Calculations on TaMn4Ru (F-43m) (-2% biaxial strain parallel to (111)) with DFT (PBEsol) (remark: without LO-TO splitting) yield a highest phonon wavenumber at q = 0 (without LO–TO splitting) of 337 cm-1.